Simulation summary

DFT (r2SCAN) run on tristrontium aluminate in R-3, #148 finished: calculated band gap = 3.97 eV; vs observed: Sr3Al2O6 (Pa-3): band gap = 6.3 eV
DD-r2SCANH with spin-orbit coupling run on Mg2HgSe3 in Cc, #9 finished: calculated band gap = 2.61 eV
hybrid DFT (HSE06) run on Ca7CoZr12O32 in Cm, #8 finished: calculated band gap = 4.93 eV
hybrid DFT (HSE06) run on Ag7CoSb8S8 in P1 finished: calculated band gap = 0.72 eV
an optimally tuned hybrid with spin-orbit coupling run on BaZn2O3 in Cmc21, #36 finished: calculated band gap = 4.21 eV
r2SCAN+rVV10 run on MgHg4Te5 in I-4, #82 finished: calculated band gap = 0.23 eV
DFT (r2SCAN) run on Hf2Al3C4 in P63/mmc, #194 finished: calculated band gap = 0.00 eV
hybrid DFT (HSE06) run on SrMg2O3 in P-3m1, #164 finished: calculated band gap = 4.85 eV
hybrid DFT (HSE06) run on RbBSe3 in P21/c, #14 finished: calculated band gap = 2.53 eV
PBE0 run on Cs2SnS3 in C2/m, #12 finished: calculated band gap = 4.22 eV
hybrid DFT (HSE06) run on CaNbO4 in P-1, #2 finished: calculated band gap = 4.75 eV
r2SCANh run on Hg16Cd16O31Se in Cm, #8 finished: calculated band gap = 1.64 eV
evGW0 run on Ga2SbP in I-42d finished: calculated band gap = 1.80 eV
hybrid DFT (HSE06) run on RbNbO(AsO4)Cl in P4/nmm, #129 finished: calculated band gap = 4.73 eV
DFT (PBEsol) run on CaZn11 in I41/amd, #141 finished: calculated band gap = 0.00 eV
DFT (r2SCAN) run on YSbSe3 in P21/m finished: calculated band gap = 1.11 eV
HSE06 with spin-orbit coupling run on tetragonal palladium sulfide finished: calculated band gap = 0.86 eV; vs observed: band gap = 1.6 eV (approximate, n-type)
evGW0 run on SbTe2F6 in P-1, #2 finished: calculated band gap = 2.39 eV
r2SCANh run on Ag7CuCd4Si4S16 in P1, #1, spin polarisation off finished: calculated band gap = 2.11 eV
DFT (r2SCAN) run on Hf5Rh2In4 in Pbam, #55 finished: calculated band gap = 0.00 eV
DD-r2SCANH with spin-orbit coupling run on BaSrLaBiO6 in P-1, #2 finished: calculated band gap = 4.33 eV
DFT (r2SCAN) run on Li2Ba3In5 in P4/mbm, #127 finished: calculated band gap = 0.00 eV
hybrid DFT (HSE06) run on InSiS3 in P1, #1 finished: calculated band gap = 3.54 eV
hybrid DFT (HSE06) run on CaTiGeO5 in C2/c finished: calculated band gap = 4.48 eV